Computed values

## OsSi (Pm-3m), free-standing (110) slab, 1.25 nm thick,, 6-layer slab
DFT-r2SCAN results
density of states at the Fermi level: 0.368 states/(eV atom)

## α-quartz SiO2 (P3221), C on O's site next to interstitial K, net spin 1 μB at charge +2 and 2 μB at charge +1, in a metastable form at charge +1
DD-r2SCAN results
remark: it has rearranged away from the named sites; such values missed their lab check
vertical emission energy for radiative electron capture at charge state +2: 2.38 eV
vertical electron photoionization energy of the defect in charge state +1: 9.95 eV
vertical emission energy for radiative capture of a hole by the defect in charge state +1: 0.63 eV
optical ionization energy (vertical) for hole detrapping from charge +2: 8.20 eV

## bcc W Σ3 (111)[1-10] symmetric tilt GB with Ru at the boundary, GB solute coverage = 1.44 atoms nm⁻²
RPBE results
remark: the same calculation in r2SCAN missed its lab check
minimum segregation energy over all sites, relative to the most stable bulk W site (negative if bound): -1.40 eV

## diamond cubic Si (Fd-3m), substitutional tin next to substitutional platinum, +1 charge state, S = 1/2, symmetry close to Cs
r2SCAN on HSE06 geometries results
N↑ − N↓ summed over all Pt atoms: 0.17 electrons
N↑ − N↓ summed over all Si atoms: 0.82 electrons
N↑ − N↓ summed over all Sn atoms: 0.01 electrons